{"compound": "ZnO, layered hexagonal, buckling suppressed by constraint, Ge dopant on 4.17% and compensating V_cation on 4.17% of cation sites", "system": "unstressed, disorder represented by a single Zn₄₄Ge₂O₄₈ quasirandom cell", "method": "r2SCAN+rVV10", "effective coordination number of Zn": 4.4, "d_mean(Zn), bond length [angstrom]": 2.017, "effective coordination number of Ge": 4.5, "d_mean(Ge), bond length [angstrom]": 1.836, "effective coordination number of O": 4.2, "d_mean(O), bond length [angstrom]": 2.003}
{"compound": "NaCl-type ZnS with Ca substituting 33.3% of the cations", "system": "unstressed, disorder represented by a single Zn₃₂Ca₁₆S₄₈ quasirandom cell", "method": "r2SCAN+rVV10", "effective coordination number of Zn": 4.6, "d_mean(Zn), bond length [angstrom]": 2.463, "effective coordination number of Ca": 5.8, "d_mean(Ca), bond length [angstrom]": 2.778, "effective coordination number of S": 4.6, "d_mean(S), bond length [angstrom]": 2.536}
{"compound": "Li-B codoped zincblende ZnO with 8.33% and 8.33% of the cations replaced, respectively", "system": "unstressed, disorder represented by a single Zn₄₀Li₄B₄O₄₈ quasirandom cell", "method": "r2SCAN+rVV10", "effective coordination number of Zn": 3.9, "d_mean(Zn), bond length [angstrom]": 1.960, "effective coordination number of B": 3.5, "d_mean(B), bond length [angstrom]": 1.451, "effective coordination number of Li": 3.7, "d_mean(Li), bond length [angstrom]": 1.934}
{"compound": "rock salt Zn0.67Mg0.33O with Se on 2.08% of the anion sites", "system": "unstressed, disorder represented by a single Zn₃₂Mg₁₆O₄₇Se quasirandom cell", "method": "r2SCAN+rVV10", "effective coordination number of Zn": 5.8, "d_mean(Zn), bond length [angstrom]": 2.134, "effective coordination number of Mg": 6.0, "d_mean(Mg), bond length [angstrom]": 2.109, "effective coordination number of O": 5.9, "d_mean(O), bond length [angstrom]": 2.122}
{"compound": "(Li, Ga) co-doped layered hexagonal ZnO with 25% Li and 25% Ga on the cation sites, layers held flat", "system": "unstressed, disorder represented by a single Zn₂₄Li₁₂Ga₁₂O₄₈ quasirandom cell", "method": "r2SCAN+rVV10", "effective coordination number of Zn": 4.3, "d_mean(Zn), bond length [angstrom]": 2.010, "effective coordination number of Li": 4.2, "d_mean(Li), bond length [angstrom]": 2.016, "effective coordination number of Ga": 4.4, "d_mean(Ga), bond length [angstrom]": 1.906}